Calculated properties

Within r2SCAN meta-GGA, a Zn atom (bonded to 4 O; 2.51 Å from the defect) at an O vacancy holding two H (charge +2; as one H on metal and a hydroxyl; the missing O was bonded to 2 In and 2 Zn; nearest metals Zn at 1.9 Å, In at 2.0 Å, In at 2.3 Å, Zn at 3.0 Å and Zn at 3.5 Å) in amorphous In-Zn mixed oxide with a molar In-to-Zn ratio of 1:2 (remark: not checked against measurements; a learned potential made the glass; without the cell's charged background, about 0.2 eV higher per unit of positive charge; with the core hole its sign may differ) is found to have an initial-state Zn 1s binding-energy shift (relative to its element's mean in the defect-free film) of 0.10 eV and an initial-state Zn 1s binding-energy shift (relative to the same atom without the defect) of 0.28 eV.

Within r2SCAN meta-GGA, a Zn atom (neighbours O at 1.96, 2.00, 2.06, 2.11 and 2.17 Å; nearest metal Ga at 2.75 Å; 3.37 Å from the defect) at an O vacancy (charge +2; the missing O was bonded to 3 Ga; nearest metals Ga at 2.4 Å, Ga at 2.5 Å, Ga at 2.6 Å, Ga at 2.8 Å and Zn at 3.0 Å) in amorphous Ga-Zn mixed oxide with a molar Ga-to-Zn ratio of 2:1 (remark: not checked against measurements; a learned potential made the glass; includes a lasting rearrangement of the glass; without the cell's charged background, about 0.2 eV higher per unit of positive charge; with the core hole its sign may differ) is found to have an initial-state Zn 1s binding-energy shift (relative to its element's mean in the defect-free film) of -0.50 eV and an initial-state Zn 1s binding-energy shift (relative to the same atom without the defect) of -0.31 eV.

Within r2SCAN meta-GGA, a Zn atom (bonded to 3 O; to 4 O without the defect; 2.59 Å from the defect) at an O vacancy holding two H (charge +2; as one H on metal and a hydroxyl; the missing O was bonded to 2 Ga and 1 Zn; nearest metals Ga at 1.9 Å, Ga at 1.9 Å, Zn at 2.6 Å, In at 3.6 Å and Ga at 3.8 Å) in underdense amorphous InGaZnO4 of density 5.24 g/cm³ (remark: not checked against measurements; a learned potential made the glass; without the cell's charged background, about 0.2 eV higher per unit of positive charge; with the core hole its sign may differ) is found to have an initial-state Zn 1s binding-energy shift (relative to its element's mean in the defect-free film) of 0.67 eV and an initial-state Zn 1s binding-energy shift (relative to the same atom without the defect) of 0.85 eV.

Within r2SCAN meta-GGA, a Zn atom (neighbours O at 1.92, 1.95 and 2.06 Å; H at 1.73 Å; nearest metal Zn at 2.83 Å; 1.73 Å from the defect) at an O vacancy holding one H (charge +1; as H on metal; the missing O was bonded to 3 In and 1 Zn; nearest metals Zn at 2.0 Å, In at 2.2 Å, In at 2.2 Å, In at 2.7 Å and Zn at 3.3 Å) in amorphous In-Zn mixed oxide with a molar In-to-Zn ratio of 1:1 (remark: not checked against measurements; a learned potential made the glass; without the cell's charged background, about 0.2 eV higher per unit of positive charge; with the core hole its sign may differ) is found to have an initial-state Zn 1s binding-energy shift (relative to its element's mean in the defect-free film) of 0.70 eV and an initial-state Zn 1s binding-energy shift (relative to the same atom without the defect) of 0.76 eV.

Within r2SCAN meta-GGA, a Zn atom (bonded to 4 O; 3.56 Å from the defect) at an O vacancy (charge +2; the missing O was bonded to 2 In and 2 Ga; nearest metals In at 2.2 Å, In at 2.5 Å, Ga at 2.5 Å, Ga at 2.6 Å and In at 3.0 Å) in amorphous InGaZnO_x (In/Ga/Zn molar ratio 2/1/1) (remark: not checked against measurements; a learned potential made the glass; includes a lasting rearrangement of the glass; without the cell's charged background, about 0.2 eV higher per unit of positive charge; with the core hole its sign may differ) is found to have an initial-state Zn 1s binding-energy shift (relative to its element's mean in the defect-free film) of -0.18 eV and an initial-state Zn 1s binding-energy shift (relative to the same atom without the defect) of 0.06 eV.

Within r2SCAN meta-GGA, a Zn atom (bonded to 4 O; 3.95 Å from the defect) at an O vacancy holding one H (charge -1; as H on metal; the missing O was bonded to 3 Ga; nearest metals Ga at 1.5 Å, Ga at 1.6 Å, Ga at 2.1 Å, Ga at 2.7 Å and Ga at 3.4 Å) in amorphous In-Ga-Zn oxide (In:Ga:Zn = 1:4:1) (remark: not checked against measurements; a learned potential made the glass; metals trap two of the electrons, and in HSE06 such forms are almost never as stable as charge +1; without the cell's charged background, about 0.2 eV higher per unit of positive charge; with the core hole its sign may differ) is found to have an initial-state Zn 1s binding-energy shift (relative to its element's mean in the defect-free film) of -0.24 eV and an initial-state Zn 1s binding-energy shift (relative to the same atom without the defect) of 0.02 eV.

Within r2SCAN meta-GGA, a Zn atom (bonded to 5 O; to 4 O without the defect; 3.83 Å from the defect) at an O vacancy holding one H (charge -1; as H on metal; the missing O was bonded to 4 Zn; nearest metals Zn at 1.8 Å, Zn at 1.8 Å, Zn at 2.2 Å, Zn at 2.7 Å and Zn at 3.3 Å) in amorphous Ga-Zn oxide (Ga:Zn = 1:5) (remark: not checked against measurements; a learned potential made the glass; metals trap two of the electrons, and in HSE06 such forms are almost never as stable as charge +1; without the cell's charged background, about 0.2 eV higher per unit of positive charge; with the core hole its sign may differ) is found to have an initial-state Zn 1s binding-energy shift (relative to its element's mean in the defect-free film) of 0.10 eV and an initial-state Zn 1s binding-energy shift (relative to the same atom without the defect) of 0.04 eV.

Within r2SCAN meta-GGA, a Zn atom (bonded to 4 O; 2.46 Å from the defect) at interstitial H (charge -1; as a hydroxyl; nearest metals Zn at 2.1 Å, In at 2.4 Å, Zn at 2.5 Å, Zn at 2.6 Å and Zn at 2.9 Å) in amorphous InGaZnO_x (In/Ga/Zn molar ratio 5/1/6) (remark: not checked against measurements; a learned potential made the glass; the structure isn't a minimum in HSE06; it may ionize in a larger cell; metals trap two of the electrons, and in HSE06 such forms are almost never as stable as charge +1; includes a lasting rearrangement of the glass; without the cell's charged background, about 0.2 eV higher per unit of positive charge; with the core hole its sign may differ) is found to have an initial-state Zn 1s binding-energy shift (relative to its element's mean in the defect-free film) of 0.26 eV and an initial-state Zn 1s binding-energy shift (relative to the same atom without the defect) of 0.38 eV.

Within r2SCAN meta-GGA, a Zn atom (bonded to 4 O; 3.87 Å from the defect) at an O vacancy (charge +2; the missing O was bonded to 3 In and 1 Zn; nearest metals Zn at 1.7 Å, In at 2.6 Å, In at 2.7 Å, In at 2.8 Å and Zn at 3.2 Å) in amorphous In-Zn mixed oxide with a molar In-to-Zn ratio of 1:3 (remark: not checked against measurements; a learned potential made the glass; includes a lasting rearrangement of the glass; without the cell's charged background, about 0.2 eV higher per unit of positive charge; with the core hole its sign may differ) is found to have an initial-state Zn 1s binding-energy shift (relative to its element's mean in the defect-free film) of 0.12 eV and an initial-state Zn 1s binding-energy shift (relative to the same atom without the defect) of 0.03 eV.

Within r2SCAN meta-GGA, a Zn atom (bonded to 4 O; 3.62 Å from the defect) at an O vacancy (charge 0; the missing O was bonded to 4 Zn; nearest metals Zn at 1.4 Å, Zn at 1.7 Å, Zn at 2.1 Å, Zn at 2.5 Å and Zn at 3.6 Å) in amorphous In-Zn mixed oxide with a molar In-to-Zn ratio of 1:5 (remark: not checked against measurements; a learned potential made the glass; with the core hole its sign may differ) is found to have an initial-state Zn 1s binding-energy shift (relative to its element's mean in the defect-free film) of 0.25 eV and an initial-state Zn 1s binding-energy shift (relative to the same atom without the defect) of -0.02 eV.

A Zn atom (bonded to 4 O; to 5 O without the defect; 3.78 Å from the defect) at an O vacancy holding one H (charge -1; as H on metal; the missing O was bonded to 2 Ga and 2 Zn; nearest metals Ga at 1.3 Å, Zn at 1.8 Å, Zn at 2.0 Å, Zn at 3.1 Å and Ga at 3.6 Å) in amorphous InGaZnO_x (In/Ga/Zn molar ratio 1/3/6) was studied in r2SCAN meta-GGA (remark: not checked against measurements; a learned potential made the glass; metals trap two of the electrons, and in HSE06 such forms are almost never as stable as charge +1; includes a lasting rearrangement of the glass; without the cell's charged background, about 0.2 eV higher per unit of positive charge; with the core hole its sign may differ), where its initial-state Zn 1s binding-energy shift (relative to its element's mean in the defect-free film) equals -0.20 eV and its initial-state Zn 1s binding-energy shift (relative to the same atom without the defect) equals -0.10 eV.

A Zn atom (neighbours O at 1.92, 1.98, 2.01 and 2.03 Å; nearest metal Ga at 3.00 Å; 2.03 Å from the defect) at an O vacancy (charge +2; the missing O was bonded to 2 In and 1 Zn; nearest metals Zn at 2.0 Å, In at 2.3 Å, In at 2.6 Å, Ga at 3.2 Å and Zn at 3.3 Å) in amorphous InGaZnO_x (In/Ga/Zn molar ratio 3/1/2) was studied in r2SCAN meta-GGA (remark: not checked against measurements; a learned potential made the glass; without the cell's charged background, about 0.2 eV higher per unit of positive charge; with the core hole its sign may differ), where its initial-state Zn 1s binding-energy shift (relative to its element's mean in the defect-free film) equals 0.53 eV and its initial-state Zn 1s binding-energy shift (relative to the same atom without the defect) equals 0.98 eV.

Within r2SCAN meta-GGA, a Zn atom (bonded to 4 O; 3.61 Å from the defect) at an O vacancy holding one H (charge -1; as H on metal; the missing O was bonded to 2 In and 2 Ga; nearest metals Ga at 1.8 Å, Ga at 2.2 Å, In at 2.3 Å, In at 2.3 Å and Ga at 3.4 Å) in amorphous InGaZnO_x (In/Ga/Zn molar ratio 4/1/1) (remark: not checked against measurements; a learned potential made the glass; the structure isn't a minimum in HSE06; it may ionize in a larger cell; metals trap two of the electrons, and in HSE06 such forms are almost never as stable as charge +1; without the cell's charged background, about 0.2 eV higher per unit of positive charge; with the core hole its sign may differ) is found to have an initial-state Zn 1s binding-energy shift (relative to its element's mean in the defect-free film) of 0.49 eV and an initial-state Zn 1s binding-energy shift (relative to the same atom without the defect) of 0.08 eV.

Within r2SCAN meta-GGA, a Zn atom (bonded to 4 O; 3.45 Å from the defect) at an O vacancy (charge +2; the missing O was bonded to 1 Ga and 2 Zn; nearest metals Zn at 2.4 Å, Ga at 2.5 Å, Zn at 2.7 Å, Zn at 3.0 Å and Zn at 3.4 Å) in amorphous In-Ga-Zn oxide (In:Ga:Zn = 5:1:3) (remark: not checked against measurements; a learned potential made the glass; includes a lasting rearrangement of the glass; without the cell's charged background, about 0.2 eV higher per unit of positive charge; with the core hole its sign may differ) is found to have an initial-state Zn 1s binding-energy shift (relative to its element's mean in the defect-free film) of -0.34 eV and an initial-state Zn 1s binding-energy shift (relative to the same atom without the defect) of -0.32 eV.

A Zn atom (bonded to 4 O; 3.72 Å from the defect) at an O vacancy (charge +2; the missing O was bonded to 1 In, 1 Ga and 1 Zn; nearest metals Zn at 2.4 Å, In at 2.9 Å, Ga at 3.2 Å, Ga at 3.3 Å and Ga at 3.4 Å) in amorphous InGaZnO_x (In/Ga/Zn molar ratio 1/3/2) was studied in r2SCAN meta-GGA (remark: not checked against measurements; a learned potential made the glass; without the cell's charged background, about 0.2 eV higher per unit of positive charge; with the core hole its sign may differ), where its initial-state Zn 1s binding-energy shift (relative to its element's mean in the defect-free film) equals -0.31 eV and its initial-state Zn 1s binding-energy shift (relative to the same atom without the defect) equals -0.08 eV.

A Zn atom (bonded to 4 O; 2.42 Å from the defect) at interstitial H (charge +1; as a hydroxyl; nearest metals Zn at 2.3 Å, Zn at 2.4 Å, Zn at 2.5 Å, Zn at 2.6 Å and In at 2.7 Å) in amorphous InGaZnO_x (In/Ga/Zn molar ratio 1/1/4) was studied in r2SCAN meta-GGA (remark: not checked against measurements; a learned potential made the glass; without the cell's charged background, about 0.2 eV higher per unit of positive charge; with the core hole its sign may differ), where its initial-state Zn 1s binding-energy shift (relative to its element's mean in the defect-free film) equals 0.05 eV and its initial-state Zn 1s binding-energy shift (relative to the same atom without the defect) equals 0.45 eV.

Within r2SCAN meta-GGA, a Zn atom (bonded to 5 O; 3.05 Å from the defect) at an O vacancy holding one H (charge -1; as H on metal; the missing O was bonded to 2 Ga and 2 Zn; nearest metals Zn at 1.9 Å, Ga at 2.1 Å, Ga at 2.1 Å, Zn at 2.2 Å and Zn at 3.2 Å) in amorphous Ga-Zn oxide (Ga:Zn = 1:1) (remark: not checked against measurements; a learned potential made the glass; metals trap two of the electrons, and in HSE06 such forms are almost never as stable as charge +1; without the cell's charged background, about 0.2 eV higher per unit of positive charge; with the core hole its sign may differ) is found to have an initial-state Zn 1s binding-energy shift (relative to its element's mean in the defect-free film) of 0.05 eV and an initial-state Zn 1s binding-energy shift (relative to the same atom without the defect) of 0.10 eV.

A Zn atom (bonded to 4 O; 2.51 Å from the defect) at interstitial H (charge +1; as a hydroxyl; nearest metals Zn at 2.2 Å, Zn at 2.5 Å, In at 2.6 Å, In at 2.8 Å and In at 2.8 Å) in amorphous InGaZnO_x (In/Ga/Zn molar ratio 1/1/2) was studied in r2SCAN meta-GGA (remark: not checked against measurements; a learned potential made the glass; without the cell's charged background, about 0.2 eV higher per unit of positive charge; with the core hole its sign may differ), where its initial-state Zn 1s binding-energy shift (relative to its element's mean in the defect-free film) equals 0.03 eV and its initial-state Zn 1s binding-energy shift (relative to the same atom without the defect) equals 0.33 eV.

Within r2SCAN meta-GGA, a Zn atom (bonded to 4 O; 2.33 Å from the defect) at interstitial H (charge -1; as a hydroxyl; nearest metals Zn at 2.3 Å, Zn at 2.5 Å, In at 2.7 Å, In at 2.9 Å and In at 2.9 Å) in amorphous In-Zn mixed oxide with a molar In-to-Zn ratio of 2:1 (remark: not checked against measurements; a learned potential made the glass; it may ionize in a larger cell; metals trap two of the electrons, and in HSE06 such forms are almost never as stable as charge +1; includes a lasting rearrangement of the glass; without the cell's charged background, about 0.2 eV higher per unit of positive charge; with the core hole its sign may differ) is found to have an initial-state Zn 1s binding-energy shift (relative to its element's mean in the defect-free film) of 0.13 eV and an initial-state Zn 1s binding-energy shift (relative to the same atom without the defect) of 0.21 eV.

A Zn atom (with a share of the trapped electrons; neighbours O at 1.92, 1.98 and 2.07 Å; nearest metal In at 2.62 Å; 4.04 Å from the defect) at interstitial H (charge -1; as a hydroxyl; nearest metals Zn at 2.4 Å, Zn at 2.4 Å, Zn at 2.6 Å, In at 2.9 Å and In at 3.0 Å) in amorphous InGaZnO_x (In/Ga/Zn molar ratio 2/1/2) was studied in r2SCAN meta-GGA (remark: not checked against measurements; a learned potential made the glass; it may ionize in a larger cell; metals trap two of the electrons, and in HSE06 such forms are almost never as stable as charge +1; includes a lasting rearrangement of the glass; without the cell's charged background, about 0.2 eV higher per unit of positive charge; with the core hole its sign may differ), where its initial-state Zn 1s binding-energy shift (relative to its element's mean in the defect-free film) equals 0.20 eV and its initial-state Zn 1s binding-energy shift (relative to the same atom without the defect) equals 0.47 eV.